Calculated properties

Within PBE, the point defect Hf_Ti^{×} in a sheet of Hf2TiS6 (36 atoms per supercell) is found to have an ionization potential of 6.22 eV.
Within TPSS, Ta2Nb2CN3 (P3m1) (remark: doubtful: it includes the strain energy of another functional's geometry) is found to have an energy of formation of -1.04 eV per atom.
ZrSi2O6 (C222) was studied in PBE, where its computed band gap equals 5.20 eV.
Within LDA+U, substitutional vanadium on the W site (next to 6 S) in ordered WS1.5Se0.5 (P3m1) (doped with 12.5% vanadium) is found to have a computed widest gap near the Fermi level of 0.602 eV and a computed gap between filled and empty levels of 0.000 eV.
Within PET-OMat-S+D3(BJ) (machine-learned potential), the point defect v_Ga^{×} in InGaO3 (R-3) (supercell size: 40 atoms, reference: pure elements) is found to have a defect formation energy of 9.50 eV.
Within MACE-MPA-0 (machine-learned potential), ordered Al0.25In0.75Sb0.75As0.25 (R3m) is found to have a longitudinal speed of sound in a polycrystal of 3.719 km/s, a transverse speed of sound in a polycrystal of 1.929 km/s and an elastic Debye temperature of 200.9 K.
Bi substituting for Sr in tetragonal SrHfO3 (I4/mcm) (1 in 8) was studied in r2SCAN, where its net spin moment of the cell equals 1 μB and its largest spin moment on one atom equals 0.232 μB.
A (11-20)-oriented surface of GaAlNAs (P3m1) (7.1 Å thick) was studied in PBEsol, where its mean distance to the nearest neighbour equals 2.003 Å, its distance between the film's outermost nuclei equals 6.641 Å and its shortest distance between two atoms equals 1.811 Å.
Within rev-vdW-DF2, a 2D sheet of ordered PdTe0.5Se1.5 (P2_1) (2-layer slab) is found to have a cleavage energy of 0.53 J/m².
A (100)-oriented surface of tetragonal ZrO2 (9.0 Å thick) was studied in r2SCAN, where its ionization potential equals 5.34 eV.
Within r2SCAN, ordered Sr0.5Ca0.5SnO3 (Fm-3m) (remark: doubtful) is found to have a hole mass (harmonic mean over directions) of 1.070 m_e.
As substituting for Ge in Si2CGe (P-4m2) (1 in 8) was studied in PBEsol, where its lattice constant a equals 3.447 Å, its lattice constant c equals 5.034 Å, its mean distance from the doped site to its 4 nearest neighbours equals 2.337 Å and its change in volume per atom equals 0.231 %.